First-principles data

When InGaAl2Sb4 in Pm is calculated with HSE06@PBE, the calculated E$_{g}$ is 0.83 eV.
We ran optB88-vdW on HfZrCl$_{8}$ in P2 and found that its calculated E$_{g}$ is 3.47 eV.